Calculated properties

crystal & system & theory & result \\
\hline
gaseous AlCl2(OH) & name: dichloro(hydroxo)aluminium & ωB97M-V without VV10//ωB97X-D3(BJ) & electric dipole moment 1.58 D \\
gaseous LaH2(NH2) & name: amidodihydridolanthanum & ωB97M-V without VV10//ωB97X-D3(BJ) & electric dipole moment 3.54 D \\
gaseous SnH3(NH2) & - & PBE0-D3(BJ) & molecular dipole moment 1.04 D; E(HOMO) -7.26 eV; calculated HOMO–LUMO gap 6.73 eV; zero-point vibrational energy 118.6 kJ/mol; standard absolute molar entropy, 298 K 290 J/(mol K); harmonic wavenumber of the most intense infrared absorption 1955 1/cm \\
gaseous MoCl4(NMe2) & name: tetrachloro(dimethylamido)molybdenum & ωB97M-V without VV10//ωB97X-D3(BJ) & electric dipole moment 5.02 D \\
gaseous MoO2Cl2 & - & PBE0-D3(BJ) & molecular dipole moment 1.17 D; E(HOMO) -9.98 eV; calculated HOMO–LUMO gap 6.18 eV; zero-point vibrational energy 24.6 kJ/mol; standard absolute molar entropy, 298 K 338 J/(mol K); harmonic wavenumber of the most intense infrared absorption 1036 1/cm \\
gaseous HfCl3(OSiMe3) & - & PBE0-D3(BJ) & molecular dipole moment 3.28 D; E(HOMO) -8.67 eV; calculated HOMO–LUMO gap 7.39 eV; zero-point vibrational energy 311.5 kJ/mol; standard absolute molar entropy, 298 K 535 J/(mol K); harmonic wavenumber of the most intense infrared absorption 998 1/cm \\
gaseous CoH(CO)3 & - & ωB97X-D3(BJ) & electric dipole moment 0.45 D \\
gaseous GaCl(NMe2) & name: chloro(dimethylamido)gallium & ωB97M-V without VV10//ωB97X-D3(BJ) & electric dipole moment 2.60 D \\